Calculations on K2NiF4-type Ba₂ZrO₄ (-4.5% biaxial strain in the (001) plane, other dimensions held) with SevenNet-l3i5+D3(BJ) (machine-learned potential) yield an energy relative to the unstrained cell of 69.52 meV/atom and a mean in-plane stress, positive in tension of -16.52 GPa.
Calculations on 2H-tungsten disulfide (P6₃/mmc, no. 194) (-4.5% uniaxial strain along [1-100]) with r2SCAN+rVV10 yield an energy relative to the unstrained cell of 30.39 meV/atom and a uniaxial stress, positive in tension of -12.14 GPa.